Calculated properties

| Crystal | Case | Theory | Remark | Areal density of contacts from the film's Zr to the electrode's Ti [per nm²] | Shortest length of contacts from the film's Zr to the electrode's Ti [Å] | Mean length of contacts from the film's Zr to the electrode's Ti [Å] | Areal density of contacts from the film's Hf to the electrode's Ti [per nm²] | Shortest length of contacts from the film's Hf to the electrode's Ti [Å] | Mean length of contacts from the film's Hf to the electrode's Ti [Å] |
|---|---|---|---|---|---|---|---|---|---|
| (001)-oriented polar orthorhombic Hf₀.₅Zr₀.₅O₂ (space group Pca2_1) between short-circuited titanium-terminated TiN(111) electrodes | 8 cation planes thick, ordered alloy, rock-salt TiN strained to fit the film, abrupt single-domain model, polarization counted from cubic fluorite, with 1/2 H added for each outermost cation at its top interface, polarized toward the top interface, at the interface that the polarization points toward | r2SCAN+rVV10 | not checked against measurements | 12.6 | 2.84 | 3.20 | 12.6 | 2.86 | 3.26 |